First-principles data

At the optB88-vdW level, a (0001)-oriented surface of palladium selenide Pd3Se2 (R32) (13.0 Å thick film) shows an electron work function of 5.27 eV.
At the optB88-vdW level, a (100)-oriented surface of Pd-Ni compound Pd2Ni (I4/mmm) (5.4 Å thick film) shows an electron work function of 4.93 eV.
According to GGA-PBEsol, the (100) surface of Zr8Au (I4/mmm) (9.6 Å film) has an electron work function of 3.47 eV.
At the GGA-PBEsol level, a (11-20)-oriented surface of Fe-Co-Ni compound FeCo3Ni3 (R3m) (6.1 Å thick film) shows an electron work function of 4.53 eV.
At the r2SCAN+D3(BJ)-ATM level, a (110)-oriented surface of Ba-Mg-La compound Ba3Mg4La (P4/mmm) (8.8 Å thick film) shows an electron work function of 2.68 eV.
At the GGA-PBEsol level, a (10-10)-oriented surface of Lu-Rh-Sn compound LuRhSn (P-62m) (19.5 Å thick film) shows an electron work function of 3.89 eV.
According to r²SCAN, a (110)-oriented surface of Rh-Cu compound Rh3Cu4 (I4/mmm) (9.4 Å thick film) has an electron work function of 4.94 eV.
At the GGA-PBEsol level, a (100)-oriented surface of Fe-Ir-Ni compound Fe2Ir5Ni2 (C2/m) (10.5 Å thick film) (remark: not the ground state) shows an electron work function of 5.17 eV.
According to r2SCAN+D3(BJ), the (110) surface of Hf4IrAu (P4/mmm) (9.1 Å film) has an electron work function of 3.97 eV.
According to r²SCAN, the (001) surface of BaIrIn2 (Cmcm) (8.1 Å film) has an electron work function of 3.52 eV.
At the r²SCAN level, a (110)-oriented surface of Nb-Rh-Al compound NbRh2Al3 (P4/mmm) (6.2 Å thick film) shows an electron work function of 4.51 eV.
At the HSE12 level, the (10-10) surface of Y3PtAl3Si2 (P-62m) (11.8 Å film) shows an electron work function of 2.98 eV.
At the HSE level, a (001)-oriented surface of Rh-Pt compound Rh5Pt4 (I4/mmm) (5.8 Å thick film) shows an electron work function of 5.30 eV.
At the MS0 level, a (100)-oriented surface of In-Ga-Sn compound In3Ga2Sn2 (C2/m) (5.1 Å thick film) shows an electron work function of 4.15 eV.
At the r²SCAN level, the (100) surface of Nb5Sn (Cmmm) (9.2 Å film) shows an electron work function of 4.62 eV.
At the r²SCAN level, a (10-10)-oriented surface of Co-Ni-Ga compound CoNi2Ga6 (P-3m1) (13.8 Å thick film) shows an electron work function of 4.45 eV.
According to vdW-DF, a (110)-oriented surface of L10 RhV (15.3 Å thick film) has an electron work function of 4.29 eV.
According to r²SCAN, a (100)-oriented surface of CSi4Sn (Imm2) (7.1 Å thick film) has an electron work function of 5.05 eV.
According to HSE, a (11-20)-oriented surface of Sr-Au-Ag compound SrAuAg2 (R3m) (7.0 Å thick film) (remark: doubtful) has an electron work function of 3.68 eV.
According to GGA-PBEsol, a (10-10)-oriented surface of titanium tantalum carbide TiTaC2 (P-3m1) (6.3 Å thick film) has an electron work function of 4.07 eV.
At the LDA level, a (11-20)-oriented surface of zirconium niobium molybdenum nitride ZrNb2MoN4 (P3m1) (7.5 Å thick film) shows an electron work function of 3.67 eV.
At the r2SCAN+SOC level, a (10-10)-oriented surface of Au-Zn compound AuZn5 (P-62m) (8.2 Å thick film) shows an electron work function of 4.00 eV.
According to GGA-PBEsol, a (100)-oriented surface of titanium silicide Ti8Si (I4/mmm) (17.2 Å thick film) has an electron work function of 3.63 eV.
According to HSE, a (101)-oriented surface of Ba-Sr compound Ba3Sr4 (I4/mmm) (4.7 Å thick film) has an electron work function of 2.49 eV.
At the HSEsol level, a (101)-oriented surface of tetragonal pentavanadium trisilicide (10.4 Å thick film) shows an electron work function of 4.34 eV.
According to WC, Br substituting for S (site 1 of 5) in a sheet of TiMo2S5Se (1 in 15) (remark: doubtful) has an electron work function of 5.74 eV.
According to mBEEF, the (001) surface of RhBi2 (P21/c) (6.2 Å film) has an electron work function of 4.03 eV.
At the GGA-PBEsol level, a (100)-oriented surface of Ru-Cu compound RuCu5 (C2/m) (7.7 Å thick film) shows an electron work function of 4.83 eV.
According to GGA-PBEsol, a (101) surface slab of Y-Rh-Sn compound Y3Rh2Sn (around 10 Å in thickness, indices relative to the ordered structure's axes, outermost Rh exchanged for Co) has an electron work function of 3.38 eV.
At the optB88-vdW level, a (010)-oriented surface of Ag3F2S (Immm) (9.8 Å thick film) shows an electron work function of 5.56 eV.
At the MS-B86bl level, a (100)-oriented surface of W-Fe-Pt compound WFePt2 (I4/mmm) (7.5 Å thick film) shows an electron work function of 4.97 eV.
According to r²SCAN, the (101) surface of Mg4NiCu (P4/mcc) (4.0 Å film) has an electron work function of 3.50 eV.